{"compound": "Mg2SrSb2O8", "space_group": "P-3", "method": "AM05", "me* [m₀]": 0.48}
{"compound": "Cd3Mn9CN2", "space_group": "P-3m1", "method": "DFT (r2SCAN)", "volume [Å³/atom]": 13.5}
{"compound": "AlNbN", "space_group": "P4/nmm", "method": "MACE-MPA-0 (machine-learned potential)", "lowest q = 0 optical phonon frequency ν_opt (minus sign if imaginary) [1/cm]": 105.2}
{"compound": "Sc2OS2", "space_group": "P4/nmm", "method": "HSEsol", "theoretical Eg [eV]": 0.43}
{"compound": "C6H18Cr2N12", "space_group": "R-3", "system": "+1.6% uniaxial strain along [1-100], other dimensions held", "method": "DFT (r2SCAN)", "net magnetization [μB per atom]": 0.16}
{"compound": "Nb2ZrSeTe5", "space_group": "P3m1", "system": "+2.4% biaxial strain in the (0001) plane", "method": "rev-vdW-DF2", "remark": "doubtful", "strain energy per atom [meV/atom]": 10.07}
{"compound": "GaBr2I", "space_group": "C2/m", "system": "on the lattice of ScBr2I", "method": "vdW-DF", "remark": "doubtful", "directionally averaged hole effective mass (harmonic mean) [m₀]": 2.389}
{"compound": "Zr3O", "space_group": "P6322", "method": "TASK", "N(E) within ~0.2 eV of EF [states/eV per atom]": 0.540}
{"compound": "WVTa2N4", "space_group": "P3m1", "system": "under biaxial strain of -2.4% in the (0001) plane", "method": "DFT (r2SCAN)", "out-of-plane strain normal to (0001) [%]": 1.080}
{"compound": "CuTa9", "space_group": "Cmmm", "system": "P = 4.5 GPa", "method": "DFT (PBEsol)", "N(E) within ~0.2 eV of EF [states/eV per atom]": 1.157}
{"compound": "C7H3F2P", "space_group": "P21/m", "method": "r²SCAN+D3(BJ)", "formation energy per atom [eV per atom]": -0.17}
{"compound": "WTa6", "space_group": "C2/m", "method": "DFT (PBEsol)", "N(E) within ~0.2 eV of EF [states/eV per atom]": 1.132}
{"compound": "CuAl2-type NiTa2", "space_group": "I4/mcm", "method": "PBEsol+DMFT", "theoretical Eg [eV]": 0.00, "experiment": "band gap = 0 eV (C16, a metal, no gap)"}
{"compound": "ordered Sr0.5Ca0.5SO4", "space_group": "R-3", "system": "-0.8% strain applied along the [0001] axis", "method": "hybrid DFT (HSE06)", "average Poisson strain [%]": 0.220}
{"compound": "C6H18AlCl3N2", "space_group": "Pnma", "system": "+2% uniaxial strain along [100], other dimensions held", "method": "r²SCAN+D3(BJ)", "me* [m₀]": 1.13}
{"compound": "YPb2SbO6", "space_group": "Fm-3m", "method": "DFT (r2SCAN)", "remark": "doubtful", "directionally averaged hole effective mass (harmonic mean) [m₀]": 1.659}
{"compound": "NbTlNa2O4", "space_group": "I-42m", "system": "(110) in-plane biaxial strain of +2%, no out-of-plane cell relaxation", "method": "hybrid DFT (HSE06)", "theoretical minimum direct band gap [eV]": 4.719, "directionally averaged hole effective mass (harmonic mean) [m₀]": 2.456}
{"compound": "TiKSe2", "space_group": "C2/c", "method": "DFT (r2SCAN)", "remark": "doubtful", "directionally averaged hole effective mass (harmonic mean) [m₀]": 3.393}
{"compound": "ordered Cd0.4Hg0.6S0.4Se0.6", "space_group": "Cm", "system": "under biaxial strain of -2.4% in the (100) plane", "method": "N12", "volume [Å³/atom]": 26.9}
{"compound": "WGe2", "space_group": "I4/mmm", "method": "MS-PBEl", "theoretical Eg [eV]": 0.00}
{"compound": "SnZr2S6", "space_group": "P-3m1", "system": "under biaxial strain of -1.2% in the (0001) plane", "method": "AK13", "directionally averaged hole effective mass (harmonic mean) [m₀]": 0.546}
{"compound": "TiSnPtSe6", "space_group": "R3", "method": "HSE06+D3(BJ)", "theoretical Eg [eV]": 0.78}
{"compound": "Ru2CoNiAl4", "space_group": "Immm", "method": "hybrid DFT (HSE06)", "remark": "doubtful: it includes the strain energy of another functional's geometry", "formation energy per atom [eV per atom]": -0.79}
{"compound": "Co4RuNb", "space_group": "F-43m", "system": "under biaxial strain of -0.75% in the (111) plane", "method": "MACE-MPA-0 (machine-learned potential)", "volume [Å³/atom]": 12.3}